{"formula": "CaGaGePd2", "sg": "P4/nmm", "case": "neutral Ga self-interstitial, calculated in a cell of 30 atoms", "xc": "BEEF-vdW", "density of states within about 0.4 eV of the Fermi level [states/eV per atom]": 0.482}
{"formula": "Br6MnTlV", "sg": "P312", "case": "neutral vanadium self-interstitial, calculated in a cell of 27 atoms", "xc": "r2SCAN+rVV10", "density of states within about 0.4 eV of the Fermi level [states/eV per atom]": 0.305, "spin polarisation near the Fermi level [%]": 100, "net spin moment of the cell [μB]": 26, "largest spin moment on one atom [μB]": 4.586}
{"formula": "Mg5Sc3", "sg": "Cmmm", "case": "Zr at the Sc position (14-fold site), substituted fraction x = 1/12", "xc": "DFT-HSE06", "density of states within about 0.4 eV of the Fermi level [states/eV per atom]": 0.611}
{"formula": "MgNiP", "sg": "P63/mmc", "case": "As at the P position, substituted fraction x = 1/8", "xc": "rVV10", "density of states within about 0.4 eV of the Fermi level [states/eV per atom]": 0.480}